monoclinic Mg₄SbPN₆ (Cm) by DFT-PBEsol => me* 0.31 mₑ
tetragonal MoCs₂OI₅ (I4mm) by TASK (remark: not the ground state; doubtful) => me* 1.79 mₑ
orthorhombic B₅PAs₂Sb₂ (Imm2) by mBJ => me* 0.38 mₑ
trigonal HgPb₂SSe₂ (P3m1) by DFT-PBEsol => me* 0.11 mₑ